Calculations on a (100) thin film of Y2Ge3N4O3 (around 8 Å in thickness, indices relative to the ordered structure's axes, outermost N exchanged for Sb) with HSE03 yield an E_vac − E_CBM of 3.80 eV.

Calculations on the (100) surface plane of cadmium(II) oxide (CdO) [I4/m] (film thickness 9.0 Å) with PBEsol+D3(BJ) yield an E_vac − E_CBM of 4.67 eV.

With DFT (r2SCAN), we obtain for the (110) surface plane of CuBO2 [I-42d] (film thickness 6.1 Å) an E_vac − E_CBM of 3.28 eV.

With r2SCAN+rVV10, we obtain for the (101) surface plane of NaTlO2 [I4_1/amd] (film thickness 12.8 Å) an E_vac − E_CBM of 3.67 eV.